First-principles data

1. monoclinic In2HgTe2 [#11]: r2SCAN+rVV10 CIE 1976 lightness 76, a* value -4, b* value -3, colour coordinate C* (CIELAB) 5
2. monoclinic CuIr2Mg [#12]: r²SCAN CIE 1976 lightness 81, a* value 3, b* value -1, colour coordinate C* (CIELAB) 3
3. tetragonal Sn4Zn3AgBa2 [#115]: r²SCAN CIE 1976 lightness 77, a* value -1, b* value -3, colour coordinate C* (CIELAB) 3
4. cubic PtSrGe [#198]: r²SCAN CIE 1976 lightness 74, a* value 4, b* value -2, colour coordinate C* (CIELAB) 4
5. tetragonal TaTiGe2Sb2 [#99]: r²SCAN CIE 1976 lightness 78, a* value -1, b* value -1, colour coordinate C* (CIELAB) 2
6. CrB-type CoTh: r²SCAN CIE 1976 lightness 83, a* value 0.00, b* value 2, colour coordinate C* (CIELAB) 2
7. tetragonal Tb9Sb5O5 [#85]: r²SCAN CIE 1976 lightness 65, a* value -3, b* value -3, colour coordinate C* (CIELAB) 4
8. hexagonal Au5Fe [#189]: r²SCAN CIE 1976 lightness 81, a* value 4, b* value 2, colour coordinate C* (CIELAB) 5
9. tetragonal ZnRh5Ca2As2 [#127]: r²SCAN CIE 1976 lightness 78, a* value 0.00, b* value 9, colour coordinate C* (CIELAB) 9
10. monoclinic Pd3S2 [#15]: r²SCAN CIE 1976 lightness 76, a* value 1, b* value 9, colour coordinate C* (CIELAB) 9
11. tetragonal In3Pd12W [#123]: r²SCAN CIE 1976 lightness 83, a* value 3, b* value 1, colour coordinate C* (CIELAB) 3
12. rhombohedral Pd2Y3 [#148]: r²SCAN CIE 1976 lightness 79, a* value -2, b* value 9, colour coordinate C* (CIELAB) 10
13. V3GaC2 [P63/mmc]: r²SCAN CIE 1976 lightness 75, a* value 1, b* value 0.00, colour coordinate C* (CIELAB) 1
14. ScTaAg [P4/nmm]: r²SCAN CIE 1976 lightness 77, a* value -1, b* value 1, colour coordinate C* (CIELAB) 1
15. Ti2NbZn [P4/mmm]: r²SCAN CIE 1976 lightness 79, a* value -3, b* value -1, colour coordinate C* (CIELAB) 3
16. orthorhombic Zn2PtIr2MgY3 [#38]: r²SCAN CIE 1976 lightness 79, a* value 5, b* value 2, colour coordinate C* (CIELAB) 5
17. BaAu2AlGe [P4/nmm]: r²SCAN CIE 1976 lightness 78, a* value -2, b* value 4, colour coordinate C* (CIELAB) 5
18. Ca2Y3Se6 [C2/m]: r2SCAN+rVV10 CIE 1976 lightness 47, a* value 0.00, b* value -9, colour coordinate C* (CIELAB) 9
19. orthorhombic Ga3Cu2Ti [#65]: r²SCAN CIE 1976 lightness 77, a* value 1, b* value -2, colour coordinate C* (CIELAB) 3
20. Y3Pd2Sn3 [Cmcm]: r²SCAN CIE 1976 lightness 73, a* value -1, b* value 2, colour coordinate C* (CIELAB) 3
21. orthorhombic GaRu3Ta2 [#65]: r²SCAN CIE 1976 lightness 77, a* value 1, b* value -5, colour coordinate C* (CIELAB) 5
22. ZnInAl [Pm]: r²SCAN CIE 1976 lightness 91, a* value 0.00, b* value -1, colour coordinate C* (CIELAB) 1
23. cubic Be5Fe [#216]: r²SCAN CIE 1976 lightness 75, a* value 1, b* value -2, colour coordinate C* (CIELAB) 2
24. Cu2Au3Al2 [C2/m]: r²SCAN CIE 1976 lightness 85, a* value 1, b* value 5, colour coordinate C* (CIELAB) 5